Within DFT (r2SCAN), Ca₂SnPbAsP in P4mm, no. 99 (under biaxial strain of +2% in the (001) plane) is found to have a strain normal to the (001) plane of -0.785 %.
Within DFT (r2SCAN), K₂ScH₅ in P4/mmm, no. 123 is found to have a bulk modulus of 16 GPa.
Ir3Co in Imm2 (spins up-up-down) was studied in DFT-PBEsol, where its density of states within about 0.4 eV of the Fermi level equals 1.314 states/eV per atom, its spin polarisation near the Fermi level equals -0.34 %, its largest spin moment on one atom equals 1.517 μB and its energy relative to the parallel start equals 56.37 meV per Co atom.
Within DFT (r2SCAN), CuAuSn in I4/mmm, no. 139 (+3.6% [100] uniaxial strain) is found to have a volume of 18 Å³/atom.